Compound  Space group  Case  Method  Remark  Surface energy per unit area [J/m^2]
CoIr4  I4/m  (112) surface  r2SCAN  -  3.04
tetragonal Ti2Ta3Mo4 (103)  I4/mmm  -  r2SCAN  -  2.71
tetragonal VNi2Ir (001)  P4/mmm  -  r2SCAN  -  2.86
rhombohedral sodium niobate (01-12)  R3c  -  r²SCAN+rVV10  -  1.06
orthorhombic Zr2Te (301)  Pnma  -  r2SCAN  -  1.21
tetragonal Ta2Ga (310)  I4/mcm  -  r2SCAN  -  2.71
tetragonal bismuth copper oxysulfide (103)  P4/nmm  -  r²SCAN+rVV10  may be polar  0.85
Ca3CoC4  C2/m  (111) surface, no spin  r2SCAN  -  0.78
orthorhombic Ca5In2Sb6 (110)  Pbam  -  r2SCAN  may be polar  0.61
orthorhombic Sr2Ni9Sn (010)  Cmmm  -  r2SCAN  -  1.25
orthorhombic Hf3Zr6O (111)  Cmc21  -  r2SCAN  -  1.95
cubic Nb6IrAu (211)  Pm-3  -  r2SCAN  -  2.56